{"formula": "Co₂Sb₂ScTa", "sg": "Pmn2₁", "xc": "r2SCAN with spin–orbit coupling", "remark": "The undoped crystal's own electrons and holes change the coefficient by 10 μV/K or more up to 10¹⁹ per cm³ at 900 K, and the second set's often at heavier doping and lower temperature too. Those values hang on the gap, and on giving electrons and holes the same relaxation time. HSE06 gives these bands a gap of 1.21 eV", "undoped conductivity over relaxation time (a, 600 K) [×10¹⁸ per Ω m s]": 0.0014, "undoped conductivity over relaxation time (a, 900 K) [×10¹⁸ per Ω m s]": 0.054, "undoped conductivity over relaxation time (b, 600 K) [×10¹⁸ per Ω m s]": 0.00035, "undoped conductivity over relaxation time (b, 900 K) [×10¹⁸ per Ω m s]": 0.016, "undoped conductivity over relaxation time (c, 600 K) [×10¹⁸ per Ω m s]": 0.0011, "undoped conductivity over relaxation time (c, 900 K) [×10¹⁸ per Ω m s]": 0.041}
{"formula": "AgBiCl₂S", "sg": "Cmcm", "case": "electron transport", "xc": "r2SCAN with spin–orbit coupling", "remark": "The undoped crystal's own electrons and holes change the coefficient by 10 μV/K or more up to 10¹⁸ per cm³ at 900 K, and the second set's often at heavier doping and lower temperature too. Those values hang on the gap, and on giving electrons and holes the same relaxation time. r2SCAN usually makes a gap too narrow. HSE06 gives these bands a gap of 1.55 eV", "Seebeck coefficient at 600 K (doping 1e+18 per cm³) [μV/K]": -589, "Seebeck coefficient at 600 K (doping 1e+19 per cm³) [μV/K]": -392, "Seebeck coefficient at 600 K (doping 1e+20 per cm³) [μV/K]": -200, "Seebeck coefficient at 600 K (doping 1e+21 per cm³) [μV/K]": -53}
{"formula": "CaF₆MgZn", "sg": "P-31c", "case": "holes in the valence band", "xc": "HSE06 with spin–orbit coupling", "remark": "The holes are so heavy that they may hop rather than move in bands, which the calculation assumes", "Seebeck coefficient at 900 K (doping 1e+18 per cm³) [μV/K]": 897, "Seebeck coefficient at 900 K (doping 1e+19 per cm³) [μV/K]": 699, "Seebeck coefficient at 900 K (doping 1e+20 per cm³) [μV/K]": 501, "Seebeck coefficient at 900 K (doping 1e+21 per cm³) [μV/K]": 301}
{"formula": "CoLa₂NiO₆", "sg": "R-3", "xc": "r2SCAN+U", "calculated least direct gap [eV]": 1.11}
{"formula": "barite (BaO₄S)", "case": "electron transport", "xc": "r2SCAN with spin–orbit coupling", "Seebeck coefficient at 900 K (doping 1e+18 per cm³) [μV/K]": -575, "Seebeck coefficient at 900 K (doping 1e+19 per cm³) [μV/K]": -379, "Seebeck coefficient at 900 K (doping 1e+20 per cm³) [μV/K]": -201, "Seebeck coefficient at 900 K (doping 1e+21 per cm³) [μV/K]": -105}
{"formula": "plumboselite (O₅Pb₃Se)", "xc": "r2SCAN and r2SCAN+rVV10", "remark": "signs depend on the cell's orientation", "ions' part of the Pockels coefficient (r33) [pm/V]": -1.50, "ions' part of the Pockels coefficient (r23) [pm/V]": -1.56, "ions' part of the Pockels coefficient (r42) [pm/V]": -0.27, "ions' part of the Pockels coefficient (r13) [pm/V]": 1.02, "ions' part of the Pockels coefficient (r51) [pm/V]": 0.86}
{"formula": "K2Cd(SeO3)2", "sg": "R-3m", "case": "electrons", "xc": "r2SCAN with spin–orbit coupling", "highest power factor over relaxation time (with a coefficient of at least 100 microvolt per K, 300 K) [×10¹⁰ W/(m K² s)]": 3.5}
{"formula": "BaSrAl4O8", "sg": "Imm2", "xc": "r²SCAN", "rms displacement at 298 K (Al, a) [Å]": 0.073, "rms displacement at 298 K (Al, b) [Å]": 0.068, "rms displacement at 298 K (Al, c) [Å]": 0.071, "rms displacement at 298 K (O, a) [Å]": 0.097, "rms displacement at 298 K (O, b) [Å]": 0.090, "rms displacement at 298 K (O, c) [Å]": 0.093}